## rhombohedral GaAlNP (R3m, No. 160), (11-20) face, 8.7 Å thick film
r²SCAN results
remark: doubtful: it includes the strain energy of another functional's geometry
surface energy per unit area: 0.4 J m-2

## monoclinic ordered Cd0.5Zn0.25Hg0.25Se (Pc, No. 7)
PET-MAD-S 1.6 (machine-learned potential) results
bulk modulus B: 50 GPa

## tetragonal dihafnium silicide (Hf2Si) (I4/mcm, No. 140)
PBEsol results
remark: doubtful: it includes the strain energy of another functional's geometry
formation energy per atom: -0.8 eV/atom
experimental value: formation enthalpy -188.3 kJ/mol

## triclinic ordered AlAs0.2P0.4Sb0.4 (P1, No. 1)
PBE results
density ρ: 3.458 g cm⁻³
average nearest-neighbor distance: 2.463 Å
cell length a: 5.834 Å
unit-cell parameter b: 7.118 Å
c: 7.154 Å
mean As–neighbor distance (4 nearest neighbors): 2.496 Å

## tetragonal zirconium germanate (ZrGeO4) (I-4m2, No. 119), Sc_Zr, substituted fraction x = 1/5
PBE results
calculated maximum bandgap in the neighbourhood of the Fermi energy: 3.242 eV
calculated HOMO-LUMO energy gap ΔE_HL: 0.000 eV

## trigonal vanadium disulfide (VS2) (P-3m1, No. 164), 2D sheet, 3-layer
LDA results
density of states within about 0.2 eV of the Fermi energy: 0.674 states/eV per atom

## scheelite-type calcium molybdate (I41/a, No. 88), N_O, 12.5% N substitution
PBE results
cell length a: 5.304 Å
c: 11.66 Å
d_avg (doped site to nearest atom): 1.839 Å
volume change per atom: 1.317 %

## cubic Li8Ag4BiSb3 (P-43m, No. 215)
r²SCAN results
calculated bandgap: 0.2 eV